DFT results

## Ta2NbC3 (001) surface (space group Immm), 19.0 Å film
DFT (PBE) results
surface energy: 3.29 J/m²

## ZrSi3O8 (010) surface (space group Cmmm), 9.5 Å film
SevenNet-l3i5+D3(BJ) (machine-learned potential) results
surface energy: 1.30 J/m²

## ordered AlAs0.5Sb0.5 (11-20) surface (space group R3m), 10.6 Å film
MACE-MPA-0 (machine-learned potential) results
surface energy: 0.53 J/m²

## Ta6C2N (11-20) surface (space group P312), 8.1 Å film
PET-MAD-S 1.6 (machine-learned potential) results
surface energy: 3.71 J/m²

## Al2CS (11-20) surface (space group R-3m), 6.4 Å film
PET-MAD-S 1.6 (machine-learned potential) results
surface energy: 1.61 J/m²

## WC-type niobium nitride (11-20) surface (space group P-6m2), 5.9 Å film
PET-OMAD-S (machine-learned potential) results
surface energy: 2.80 J/m²

## rock-salt lead selenide (110) surface, 8.7 Å film
DFT-LDA results
surface energy: 0.45 J/m²

## TaWN2 (11-20) surface (space group P-6m2), 4.4 Å film
DFT (PBE) results
surface energy: 2.43 J/m²